{"formula": "rock salt indium nitride", "case": "sheared by +6.75% between the [110] and [001] axes", "xc": "optB88-vdW", "lowest optical-branch frequency at the BZ center (negative for an imaginary mode) [cm-1]": 252.9}
{"formula": "Sn4GeS4Se6", "sg": "#156", "xc": "r²SCAN+D3(BJ)", "lowest optical-branch frequency at the BZ center (negative for an imaginary mode) [cm-1]": 13.12}
{"formula": "CaCu2SiS4", "sg": "I-42m", "xc": "DFT-HSE06", "lowest optical-branch frequency at the BZ center (negative for an imaginary mode) [cm-1]": 69.90}
{"formula": "MgSbSe2I", "sg": "#12", "case": "+1.6% strain along [100], no Poisson relaxation", "xc": "DFT-r2SCAN", "lowest optical-branch frequency at the BZ center (negative for an imaginary mode) [cm-1]": 37.68, "mean high-frequency relative permittivity": 7.581, "static refractive index n(0) averaged over directions": 2.753}